First-principles data

LDA gives IO$_{2}$PbSb (P2$_{1}$/m) a formation energy of -1.3 eV atom⁻¹.